Computed values

Mg adatom on a freestanding 2H-MoTe$_2$ monolayer
functional: rev-vdW-DF2
favored charge state with the Fermi energy at the gap centre: 0.00 e

vanadium on Ti's site in free-standing monolayer TiS3
functional: hybrid DFT (HSE06)
favored charge state with the Fermi energy at the gap centre: 0.00 e
q of the only stable charge state: 0.00 e

Re adatom on a freestanding 2H-MoS$_2$ monolayer
functional: dielectric-dependent range-separated hybrid r²SCAN
favored charge state with the Fermi energy at the gap centre: 0.00 e
largest stable q (signed): 1 e
most negative stable charge state: -1 e

OH on S's site in free-standing monolayer PdS2 (pentagonal)
functional: dielectric-dependent range-separated hybrid r²SCAN
favored charge state with the Fermi energy at the gap centre: 0.00 e
largest stable q (signed): 1 e
most negative stable charge state: -1 e